{"compound": "Al8V5O32P3", "space_group": "P1", "method": "r2SCAN+U", "theoretical density [g/cm³]": 2.17, "formation energy with respect to competing phases [meV per atom]": 31}
{"compound": "Lu6TeO12", "space_group": "R-3", "method": "r2SCAN meta-GGA", "theoretical density [g/cm³]": 9.33, "formation energy with respect to competing phases [meV per atom]": -38, "atomization energy per atom [eV/atom]": 6.65}
{"compound": "Al4Tc", "space_group": "Im-3m", "method": "r2SCAN meta-GGA", "theoretical density [g/cm³]": 3.56, "formation energy with respect to competing phases [meV per atom]": 215, "atomization energy per atom [eV/atom]": 4.31, "DOS at EF [per eV per atom]": 0.43, "experimental value": "Al4Tc (phase not stated): density 4.723 g/cm³ (X-ray)"}
{"compound": "FeLiSe2", "space_group": "Pc", "method": "r2SCAN+rVV10", "theoretical density [g/cm³]": 4.03, "atomization energy per atom [eV/atom]": 3.64}
{"compound": "Bi2Tl3O4Br3", "space_group": "P4/mmm", "method": "r2SCAN+rVV10", "theoretical density [g/cm³]": 8.57, "formation energy with respect to competing phases [meV per atom]": -6, "atomization energy per atom [eV/atom]": 3.45}
{"compound": "K3ReO4", "space_group": "I-42m", "method": "r2SCAN+rVV10", "theoretical density [g/cm³]": 4.25, "formation energy with respect to competing phases [meV per atom]": 15, "atomization energy per atom [eV/atom]": 4.63}
{"compound": "Ho5In3", "space_group": "Pbam", "method": "r2SCAN meta-GGA", "theoretical density [g/cm³]": 8.75, "formation energy with respect to competing phases [meV per atom]": 37, "DOS at EF [per eV per atom]": 0.71}
{"compound": "Cu3CsO4", "space_group": "Cmmm", "method": "DFT (PBE)", "theoretical density [g/cm³]": 4.30, "formation energy with respect to competing phases [meV per atom]": 101, "atomization energy per atom [eV/atom]": 3.66}
{"compound": "AgCs", "space_group": "Pm-3m", "method": "DFT (PBE)", "theoretical density [g/cm³]": 4.30, "formation energy with respect to competing phases [meV per atom]": 63, "atomization energy per atom [eV/atom]": 1.56, "DOS at EF [per eV per atom]": 0.04}
{"compound": "TmCuSn", "space_group": "F-43m", "method": "DFT (PBE)", "theoretical density [g/cm³]": 8.83, "formation energy with respect to competing phases [meV per atom]": -92, "DOS at EF [per eV per atom]": 0.15}
{"compound": "MoSi2-type CuZr2", "method": "DFT (PBE)", "theoretical density [g/cm³]": 6.99, "formation energy with respect to competing phases [meV per atom]": -41, "atomization energy per atom [eV/atom]": 5.45, "DOS at EF [per eV per atom]": 0.57}
{"compound": "SeBr3Cl", "space_group": "I-43m", "method": "r2SCAN+D4", "theoretical density [g/cm³]": 3.89, "formation energy with respect to competing phases [meV per atom]": 6}